Computed values

Calculations on BiCuS2 (space group C2/m) with HSE06 yield a theoretical band gap of 1.2 eV. When BiCuS2 (Pnma) is measured, the band gap is 1.65 eV (approximate value).
Calculations on Zn₇TlInGe₇As₁₆ (space group P1, No. 1) with HSE06 yield a theoretical band gap of 0.6 eV.
Calculations on Mn₆Sc₂O₉ (space group P3̄1m, No. 162) with HSE06 yield a theoretical band gap of 3.7 eV.
Calculations on Y₇Cu₁₆Sc₈GaTe₃₂ (space group P1, No. 1) with HSEsol yield a theoretical band gap of 0.8 eV.
Calculations on ScAlP2 (space group I-42d) with HSE06+D3 yield a theoretical band gap of 2.0 eV.
With HSE06, we obtain for CaSi₂S₅ (space group Cmce, No. 64) a theoretical band gap of 4.0 eV.
Calculations on Na₃Bi₂O₆ (space group P2/c, No. 13) with HSE06 yield a theoretical band gap of 1.1 eV.
Calculations on ZnGa₂GeAs₄ (space group I4̄2m, No. 121) with HSE06 yield a theoretical band gap of 1.1 eV.
Calculations on Zn₅In₄As₄Te₅ (space group Cmc2₁, No. 36) with G0W0 with spin-orbit coupling yield a theoretical band gap of 0.9 eV.
Calculations on BP (space group R3m, No. 160) with HSE06 yield a theoretical band gap of 2.1 eV. In experiments on BP (F-43m), the band gap is 2.1 eV (indirect).
With HSE06, we obtain for Bi₂VO₅ (space group I4mm, No. 107) a theoretical band gap of 2.5 eV.
With DD-r2SCANH with spin-orbit coupling, we obtain for KGaTe₂ (space group I4/mcm, No. 140) a theoretical band gap of 1.5 eV.
Calculations on La₄W₆O₂₃F (space group P1̄, No. 2) with HSE06 yield a theoretical band gap of 2.1 eV.
Calculations on Y11AuGa20O48 (space group C2) with r2SCANh yield a theoretical band gap of 2.9 eV.
With HSE06, we obtain for TiWFe₄Al₂ (space group R3m, No. 160) a theoretical band gap of 0.0 eV.
Calculations on ZnIn₁₅O₂₄ (space group R3̄, No. 148) with r²SCAN yield a theoretical band gap of 0.0 eV.